When the complex formed by a magnesium substitutional on zirconium and a titanium substitutional on zirconium in monoclinic ZrO2 (charge -1, spin 1/2, about C1 symmetry, nucleus: O with 1 Mg at 2.17 Å and 2 Zr at 2.21 to 2.26 Å, with the most spin) is calculated with r2SCAN on HSE06 geometries (remark: this charge is never the stable one), the quadrupole coupling eQVzz/h of ¹⁷O is -13.5 MHz and the net spin on the atom (in its Voronoi cell) is 0.785 electrons.

When the etch step CF3I(g) → CF3 (near the surface, with no covalent bond to it) + I (on 2 Ni) (CF3I breaking its C-I bond) on (100)-oriented NiO with a clean surface (1.38 nm² cell) is calculated with transition-state theory on RPBE//r2SCAN+rVV10 (remark: not checked against measurements; a structure isn't fully relaxed; no Hubbard U), the log10 of the rate of crossing the barrier in s⁻¹ (from the gas at 1 Torr, per free site, 25 °C) is -18.5, the log10 of the rate of crossing the barrier in s⁻¹ (from the gas at 1 Torr, per free site, 250 °C) is -9.7 and the log10 of the rate of crossing the barrier in s⁻¹ (from the gas at 1 Torr, per free site, 600 °C) is -4.8.

We ran B2GP-PLYP-D3(BJ)//ωB97X-D3(BJ) on the gas-phase dissociative ionization e⁻ + PH2(NiPr2) → PH(NiPr2) + H⁺ + 2 e⁻ (remark: not checked against measurements) and found that its thermochemical threshold energy at 0 K is 16.55 eV.

We ran TASK on Sb on Si's site near the interface of SiO2 on Si0.75Ge0.25(001) strained to Si (1.7 Å into the amorphous SiO2 from interface 1, at a site bonded to 4 O) (remark: one site in one model; shallow levels aren't counted; includes a wider rearrangement of the stack) and found that its stable charge with the Fermi level at the VBM of Si0.75Ge0.25 is 0.00 e and its stable charge with the Fermi level at the CBM of Si0.75Ge0.25 is -1 e.